First-principles data

When Sn2O3 [R-3] is calculated with r²SCAN+rVV10, the magnetization M is 0.00 μB/atom.
When YCuTe2 [P-3m1] is calculated with r²SCAN+rVV10, the magnetization M is 0.00 μB/atom.
When MgSnF6 [R-3] is calculated with rev-vdW-DF2, the magnetization M is 0.00 μB/atom.
We ran r²SCAN+rVV10 on Ba2TaAs3 [Pnma] and found that its magnetization M is 0.00 μB/atom.